First-principles data

| compound | case | theory | remark | E_B(Ti 2p3/2) (adsorbate-free surface E_vac = 0, calibrated to one experimental line) [eV] |
|---|---|---|---|---|
| OH-terminated anatase TiO2(001) (4.7 terminal OH nm⁻²) | Ti atom (in C9H24N3Ti; bonded to 3 N, and to O of the surface) of the adsorbed product of the step O-H* + Ti(NEtMe)4 → O-Ti(NEtMe)3* + HNEtMe, adsorbed at an areal density of 0.78/nm² | HSE06 ΔSCF on r2SCAN+rVV10 geometries | its lab check passed, but had no case like this; the real surface's full reconstruction is left out; its calibration, in a metal, may not carry over; the product may have lower forms; less sure for a transition metal in a compound | 460.86 |